Formula; Case; Method; Remark; Result
Br-substituted H/4H-SiC(0001) (one H atop each outermost Si, 9.2 H per nm² replaced); periodic surface cell, 0.98 nm² in area; r2SCAN+rVV10; "a rebuilt layer, which a real surface needn't reach; from a provisional projection; on the hexagonally stacked one of this polytype's two terraces"; "mean ICOHP of the intact back bonds to C before the modification (surface Si bonded to 1 Br of the added atoms) -7.02 eV; mean ICOHP of the intact back bonds to C after the modification (surface Si bonded to 1 Br of the added atoms) -7.05 eV"
diamond(111), with one H on each top C atom, after adsorbing 6.8 HF per nm²; periodic surface cell, 0.88 nm² in area; r2SCAN+rVV10; "a rebuilt layer, which a real surface needn't reach; from a provisional projection"; "mean ICOHP of the intact back bonds to C before the modification (surface C bonded to 1 F of the added atoms) -10.78 eV; mean ICOHP of the intact back bonds to C after the modification (surface C bonded to 1 F of the added atoms) -10.52 eV"